Calculated properties

1. Mg2CuAl3 (P63/mmc): r²SCAN ρ × λ (worst axis) 19.9 ×10⁻¹⁶ Ω m²
2. Ba2AgAu3 (Fmmm): r²SCAN ρ × λ (worst axis) 38.0 ×10⁻¹⁶ Ω m²
3. Ti4NbIn5 (P4/mmm): r²SCAN ρ × λ (worst axis) 54.3 ×10⁻¹⁶ Ω m²
4. TiRhSn (P-62m): r²SCAN ρ × λ (worst axis) 119 ×10⁻¹⁶ Ω m², spin polarisation of the current 90 %
5. YSc (Cm): r²SCAN ρ × λ (worst axis) 80.0 ×10⁻¹⁶ Ω m²
6. HfGe (Pnma): r²SCAN ρ × λ (worst axis) 45.5 ×10⁻¹⁶ Ω m²
7. La6MnSb2 (P-62m): r2SCAN+rVV10 ρ × λ (worst axis) 67.6 ×10⁻¹⁶ Ω m², spin polarisation of the current 69 %
8. CaPt5Si3 (Cmcm): r²SCAN ρ × λ (worst axis) 33.2 ×10⁻¹⁶ Ω m²
9. BaMg2ZnSi (I4mm): r²SCAN ρ × λ (worst axis) 27.4 ×10⁻¹⁶ Ω m²
10. Sr2MgAu (Amm2): r²SCAN ρ × λ (worst axis) 31.3 ×10⁻¹⁶ Ω m²
11. Fe5Co3 (P4/mmm): r²SCAN ρ × λ (worst axis) 12.1 ×10⁻¹⁶ Ω m², spin polarisation of the current 78 %
12. YAg5Zn2 (Immm): r²SCAN ρ × λ (worst axis) 15.1 ×10⁻¹⁶ Ω m²
13. Hf2Ta4C3As3 (C2/c): r²SCAN ρ × λ (worst axis) 33.3 ×10⁻¹⁶ Ω m²
14. La2Fe3B5 (C2): r²SCAN ρ × λ (worst axis) 56.2 ×10⁻¹⁶ Ω m²
15. Hf3Co2Pd (P4/mmm): r²SCAN ρ × λ (worst axis) 41.2 ×10⁻¹⁶ Ω m²
16. PuOsB4 (Cmmm): r²SCAN ρ × λ (worst axis) 96.4 ×10⁻¹⁶ Ω m²
17. La8As3PSe4 (R-3m): r2SCAN+rVV10 ρ × λ (worst axis) 23.0 ×10⁻¹⁶ Ω m²
18. ZrCu3Zn2 (P63/mmc): r²SCAN ρ × λ (worst axis) 17.5 ×10⁻¹⁶ Ω m²
19. Mg3Pd2Ga7 (R-3m): r²SCAN ρ × λ (worst axis) 18.5 ×10⁻¹⁶ Ω m²
20. Nb2RhAu (P4/mmm): r²SCAN ρ × λ (worst axis) 9.19 ×10⁻¹⁶ Ω m²
21. Cs2Ni2US4 (C2/m): r²SCAN ρ × λ (worst axis) 736 ×10⁻¹⁶ Ω m², spin polarisation of the current 100 %
22. Ta14NbSn (Cmmm): r²SCAN ρ × λ (worst axis) 14.8 ×10⁻¹⁶ Ω m²
23. Sr2Pt6SiP (R-3m): r²SCAN ρ × λ (worst axis) 46.5 ×10⁻¹⁶ Ω m²
24. ZnInP (R-3m): r²SCAN ρ × λ (worst axis) 40.3 ×10⁻¹⁶ Ω m²
25. Y7Fe4C9 (C2/m): r²SCAN ρ × λ (worst axis) 215 ×10⁻¹⁶ Ω m²
26. RuCu2Zn8 (C2/m): r²SCAN ρ × λ (worst axis) 20.4 ×10⁻¹⁶ Ω m², spin polarisation of the current 21 %
27. CaScGa2Al2 (P-3m1): r²SCAN ρ × λ (worst axis) 16.5 ×10⁻¹⁶ Ω m²
28. TaRhIrPd (Pmmm): r²SCAN ρ × λ (worst axis) 12.1 ×10⁻¹⁶ Ω m²
29. KRuP (P4/nmm): r2SCAN+rVV10 ρ × λ (worst axis) 51.4 ×10⁻¹⁶ Ω m²
30. Pd8Pt2Zn (C2/m): r²SCAN ρ × λ (worst axis) 11.2 ×10⁻¹⁶ Ω m², spin polarisation of the current 11 %
31. Sc2MnIr3Si4 (P-4m2): r²SCAN ρ × λ (worst axis) 40.5 ×10⁻¹⁶ Ω m²
32. TaCuGe2 (P4/nmm): r²SCAN ρ × λ (worst axis) 64.5 ×10⁻¹⁶ Ω m²